DFT results

According to B2GP-PLYP-D3(BJ)//ωB97X-D3(BJ), vapor-phase GaCl₂(NH₂) splitting into neutral GaCl₂ and NH₂ fragments (remark: not checked against measurements) has a bond dissociation energy at 0 K of 3.69 eV.
According to r2SCAN-D4//ωB97X-D3(BJ), W(PH₃) → W + PH₃ (gas phase) (remark: not checked against measurements; includes a large, rough spin-orbit shift; a ground state's spin is unsure; the neutral has a lower form) has a bond dissociation energy at 0 K of 0.56 eV.
According to r2SCAN-D4//ωB97X-D3(BJ), the splitting of a free InOCl molecule into neutral InO and Cl fragments (remark: not checked against measurements) has a bond dissociation energy at 0 K of 3.33 eV.
At the PBE0-D3(BJ)//ωB97X-D3(BJ) level, the splitting of a free Ti(SiH₃)Cl₃ molecule into neutral Ti(SiH₃)Cl₂ and Cl fragments (remark: not checked against measurements) shows a bond dissociation energy at 0 K of 4.23 eV.
At the CCSD(T)//ωB97X-D3(BJ) level, the gas-phase dissociation RuBr(CO)2 → Ru(CO)2 + Br (remark: not checked against measurements) shows a bond dissociation energy at 0 K of 3.30 eV.
At the r2SCAN-D4//ωB97X-D3(BJ) level, the splitting of a free MoO₂(NH₂)₂ molecule into neutral MoO(NH₂)₂ and O fragments (remark: not checked against measurements; a ground state's spin is unsure) shows a bond dissociation energy at 0 K of 7.12 eV.
According to PBE0-D3(BJ)//ωB97X-D3(BJ), vapor-phase YH₂(NH₂) splitting into neutral YH₂ and NH₂ fragments (remark: not checked against measurements) has a bond dissociation energy at 0 K of 4.23 eV.
At the ωB97M-V//ωB97X-D3(BJ) level, the gas-phase dissociation ZnEt(iPr) → ZnEt + iPr (remark: not checked against measurements) shows a bond dissociation energy at 0 K of 2.59 eV.
According to PBE0-D3(BJ)//ωB97X-D3(BJ), the gas-phase dissociation TiCl2(NEtMe) → TiCl2 + NEtMe (remark: not checked against measurements) has a bond dissociation energy at 0 K of 3.36 eV.
At the PBE0-D3(BJ)//ωB97X-D3(BJ) level, the gas-phase dissociation SbH(NHMe)2 → Sb(NHMe)2 + H (remark: not checked against measurements) shows a bond dissociation energy at 0 K of 2.64 eV.
At the PBE0-D3(BJ)//ωB97X-D3(BJ) level, the splitting of a free Ga(O)H molecule into neutral GaH and O fragments (remark: not checked against measurements) shows a bond dissociation energy at 0 K of 4.20 eV.
According to ωB97M-V//ωB97X-D3(BJ), the gas-phase dissociation InMe2(StBu) → InMe2 + StBu (remark: not checked against measurements) has a bond dissociation energy at 0 K of 3.22 eV.
According to r2SCAN-D4//ωB97X-D3(BJ), vapor-phase RuH(PF₃)₃ splitting into neutral RuH(PF₃)₂ and PF₃ fragments (remark: not checked against measurements) has a bond dissociation energy at 0 K of 1.79 eV.
According to CCSD(T)//ωB97X-D3(BJ), the splitting of a free SF₂ molecule into neutral SF and F fragments (remark: not checked against measurements) has a bond dissociation energy at 0 K of 3.79 eV.
According to PBE0-D3(BJ)//ωB97X-D3(BJ), the gas-phase dissociation toluene → CH2Ph + H (remark: not checked against measurements) has a bond dissociation energy at 0 K of 3.67 eV.
According to B2GP-PLYP-D3(BJ)//ωB97X-D3(BJ), the gas-phase dissociation SbH2(OEt) → SbH(OEt) + H (remark: not checked against measurements) has a bond dissociation energy at 0 K of 2.67 eV.
At the PBE0-D3(BJ)//ωB97X-D3(BJ) level, vapor-phase CF₃SF₅ splitting into neutral SF₅ and CF₃ fragments (parent molecule: trifluoromethylsulfur pentafluoride) (remark: not checked against measurements) shows a bond dissociation energy at 0 K of 2.53 eV.
At the PBE0-D3(BJ)//ωB97X-D3(BJ) level, the gas-phase dissociation Mo(NtBu)Me → Mo(NtBu) + CH3 (remark: not checked against measurements; a ground state's spin is unsure) shows a bond dissociation energy at 0 K of 3.09 eV.
According to CCSD(T)//ωB97X-D3(BJ), the splitting of a free IrCl₂(NH₂) molecule into neutral IrCl(NH₂) and Cl fragments (remark: not checked against measurements; includes a large, rough spin-orbit shift; a ground state's spin is unsure; spin-contaminated) has a bond dissociation energy at 0 K of 3.13 eV.
According to ωB97M-V//ωB97X-D3(BJ), the gas-phase dissociation GaMe2(CH2Ph) → GaMe2 + CH2Ph (remark: not checked against measurements) has a bond dissociation energy at 0 K of 2.74 eV.
At the B2GP-PLYP-D3(BJ)//ωB97X-D3(BJ) level, Ag(CO) → Ag + CO (gas phase) (remark: not checked against measurements) shows a bond dissociation energy at 0 K of 0.06 eV.
At the ωB97M-V//ωB97X-D3(BJ) level, the gas-phase dissociation NtBu → tBu + N (parent molecule: tert-butylnitrene) (remark: not checked against measurements) shows a bond dissociation energy at 0 K of 3.11 eV.
According to CCSD(T)//ωB97X-D3(BJ), the gas-phase dissociation As(NMe2)2 → As(NMe2) + NMe2 (remark: not checked against measurements; a ground state's spin is unsure) has a bond dissociation energy at 0 K of 2.38 eV.
At the r2SCAN-D4//ωB97X-D3(BJ) level, the splitting of a free CHBr₂ molecule into neutral CBr₂ and H fragments (remark: not checked against measurements) shows a bond dissociation energy at 0 K of 3.79 eV.
According to CCSD(T)//ωB97X-D3(BJ), the gas-phase dissociation MgCpBr → MgCp + Br (remark: not checked against measurements) has a bond dissociation energy at 0 K of 4.26 eV.
According to ωB97M-V//ωB97X-D3(BJ), the gas-phase dissociation SiCpF → SiF + Cp (remark: not checked against measurements) has a bond dissociation energy at 0 K of 3.35 eV.
At the B2GP-PLYP-D3(BJ)//ωB97X-D3(BJ) level, the gas-phase dissociation (SiMeCl2)2 → CH3SiCl2SiCl2 + CH3 (parent molecule: 1,1,2,2-tetrachloro-1,2-dimethyldisilane) (remark: not checked against measurements) shows a bond dissociation energy at 0 K of 3.75 eV.
At the r2SCAN-D4//ωB97X-D3(BJ) level, the gas-phase dissociation Si(GeH3)(OMe)3 → Si(GeH3)(OMe)2 + OCH3 (remark: not checked against measurements) shows a bond dissociation energy at 0 K of 4.71 eV.
According to PBE0-D3(BJ)//ωB97X-D3(BJ), the gas-phase dissociation MnO2F → MnO2 + F (remark: not checked against measurements; a ground state's spin is unsure) has a bond dissociation energy at 0 K of 4.20 eV.
According to r2SCAN-D4//ωB97X-D3(BJ), the splitting of a free SnCl₂I molecule into neutral SnCl₂ and I fragments (remark: not checked against measurements) has a bond dissociation energy at 0 K of 0.95 eV.
At the B2GP-PLYP-D3(BJ)//ωB97X-D3(BJ) level, homolytic cleavage of the Hf–S bond in gaseous HfS (remark: not checked against measurements; includes a large, rough spin-orbit shift; an atom's spin-orbit lowering may be too small) shows a bond dissociation energy at 0 K of 6.10 eV.
According to CCSD(T)//ωB97X-D3(BJ), the gas-phase dissociation AlMe2(NMe3) → AlMe2 + NMe3 (remark: not checked against measurements) has a bond dissociation energy at 0 K of 1.10 eV.